Simulation summary

| crystal | space group | system | theory | directionally averaged tensile surface stress [N/m] |
|---|---|---|---|---|
| tetragonal Ba$_{9}$In$_{4}$N | I4/m | (001) surface, outermost layer Ba$_{9}$In$_{4}$N, subsurface Ba$_{9}$In$_{4}$N | DFT-r2SCAN | 0.3 |
| triclinic Al$_{24}$Er$_{4}$Pt$_{9}$ | P$\bar{1}$ | (001) surface, outermost layer 3 Al, subsurface 3 Pt | DFT-r2SCAN | 0.5 |
| orthorhombic Ag$_{2}$GeS$_{2}$Te | Imm2 | (010) surface, outermost layer Ag, subsurface S | r2SCAN+rVV10 | -0.6 |
| tetragonal BRu$_{2}$SrZn$_{2}$ | P4/mmm | (001) surface, outermost layer a half layer of Sr, subsurface Zn | DFT-r2SCAN | 0.1 |